Simulation summary

Compound; Symmetry; Case; Functional; Remark; Result
rhombohedral Ta6Co6Ni; R-3m; -; PBE; -; V/N 14 A^3/atom
orthorhombic HfMoTi2O8; Cmmm; -; PBEsol; -; magnetic moment per atom 0.2 μB/atom
orthorhombic Ti3Mn3InAs; Amm2; -; PBEsol; doubtful; magnetic moment per atom 0.6 μB/atom
Mn3Fe5; Cmm2; at 6 GPa; PBEsol; -; "near-Fermi-level density of states (DOS, window half-width ≈ 0.2 eV) 1.298 states/eV per atom; near-E_F spin polarization 41.48 %; largest on-site spin moment 2.105 Bohr magnetons"
AlBNSb; P-6m2; on the lattice of AlBNAs; PBE+D3(BJ); doubtful; "second-order elastic constant C11 508.0 GPa; second-order elastic constant C12 333.2 GPa; second-order elastic constant C13 22.56 GPa; second-order elastic constant C33 35.31 GPa; second-order elastic constant C44 -3.03 GPa"
tetragonal ScFe2O4; I4_1/a; -; PBE+U; -; V/N 11 A^3/atom
Pt2Ni2GeSi3; Pm; -; PBE; -; "unit cell dimension a 5.449 Å; lattice constant b 3.508 Å; unit-cell parameter c 5.935 Å; calculated density 9.727 g cm⁻³; average nearest-neighbor distance 2.350 Å; β (conventional cell) 90.37 °"
ScInAlN3; P3m1; -; PET-MAD-S 1.6 (machine-learned potential); -; second-order elastic constant C44 123.1 GPa
tetragonal Pb2HfSnO6; I4mm; -; SCAN; -; electron effective mass 0.33 m_e
cubic YHg; Pm-3m; -; PBE; -; formation enthalpy -0.5 eV atom⁻¹
monoclinic CdHgZnTe3; Cm; -; MACE-MPA-0+D3(BJ) (machine-learned potential); -; "VRH shear modulus G 14.23 GPa; Hill Young's modulus E_H 38.55 GPa; Hill-averaged Poisson ratio 0.355; aggregate compressional wave velocity V_P 3.137 km/s; transverse sound velocity v_t of the polycrystalline aggregate 1.489 km/s; Debye temperature Θ_D from the average sound velocity 155.8 K"
rhombohedral Sc4IrPtGa2; R-3m; +0.8% equibiaxial strain in (0001); PBEsol; -; out-of-plane strain normal to (0001) -0.592 %
rhombohedral KHgAs3O6; R3; -; PBEsol; -; formation enthalpy -1.2 eV atom⁻¹
orthorhombic zirconium orthogermanate; Pmn2_1; -1.5% equibiaxial strain in (100); rigid-ion Morse (force field); -; "E_strain 7.550 meV atom⁻¹; mean in-plane normal stress in the tension-positive convention -7.418 GPa"
trigonal In3P2As; P3m1; -; PBE; -; "unit cell dimension a 4.268 Å; unit-cell parameter c 10.46 Å; calculated density 4.843 g cm⁻³; average nearest-neighbor distance 2.595 Å"
SnHf3Se8; P-4; -; PBEsol; -; formation enthalpy -0.7 eV atom⁻¹